First-principles data

Compound & Space group & System & Theory & Remark & Result \\
\hline
Y$_{4}$CoPd$_{3}$Sb$_{4}$ & P$\bar{4}$3m & - & r2SCAN+rVV10 & - & total magnetic moment per atom 0.00 Bohr magnetons per atom \\
CrTa$_{18}$Nb$_{4}$WS$_{16}$ & Pm & - & r2SCAN+rVV10 & - & calculated E$_{gap}$ 0.00 eV \\
Hf$_{4}$NiB & Pc & - & r²SCAN & - & total magnetic moment per atom 0.00 Bohr magnetons per atom \\
GaZr$_{2}$MoN$_{5}$ & I$\bar{4}$m2 & - & r²SCAN & - & average volume per atom 12.3 Å³/atom \\
MgMoCo & Pm & - & r²SCAN & - & crystal density 6.04 g/cm3; ΔE vs. competing phases 85 meV per atom; crystal binding energy relative to isolated atoms 3.94 eV/atom; DOS at the Fermi level 0.57 per eV per atom \\
Cu4AuPO4 & P-1 & - & r2SCAN+rVV10 & the magnetic order is undecided & total magnetic moment per atom 0.09 Bohr magnetons per atom \\
YW4B & Pmmn & - & r²SCAN & - & total magnetic moment per atom 0.00 Bohr magnetons per atom \\
La$_{2}$Th$_{2}$Pu & Immm & - & r2SCAN+rVV10 & - & average volume per atom 31.6 Å³/atom \\
Na$_{3}$Li$_{2}$Fe$_{3}$Zr$_{2}$Ti$_{2}$O$_{15}$ & P321 & - & HSE & - & total magnetic moment per atom 0.00 Bohr magnetons per atom \\
Lu$_{2}$VO$_{5}$ & Cmcm & - & r2SCAN+U & - & total magnetic moment per atom 0.00 Bohr magnetons per atom \\
Ti2Co3CuGa2 & P42/mcm & - & GGA-PBEsol & - & formation energy per atom -0.47 eV/atom \\
Y2Zn2TaN5 & Cmc21 & no spin & r²SCAN & - & average volume per atom 13.5 Å³/atom \\
Mn2Ni2GeTe & I-42d & - & r²SCAN & - & formation energy per atom -0.30 eV/atom \\
Ti4Mn6AlGe & P-3m1 & double counting: fixed, bands: pbesol, kelvin: 600 & PBEsol+DMFT at 600 K with a fixed double counting, paramagnetic & - & calculated paramagnetic-phase band gap from dynamical mean-field theory 0.0 eV; correlation-induced mass enhancement calculated with DMFT 2.00; Sommerfeld coefficient γ per formula unit from DMFT 55.7 mJ/(mol K²); maximum persistent local magnetic moment along one axis in the paramagnetic state (DMFT) 0.98 μB; largest equal-time local moment along one axis in DMFT 2.30 μB \\
CdPo(10$\bar{1}$2) surface & P6$_{3}$mc & - & r²SCAN & - & surface formation energy 0.29 J m⁻² \\
TaFe2As3 & P63/mcm & - & r2SCAN+rVV10 & - & formation energy per atom -0.18 eV/atom \\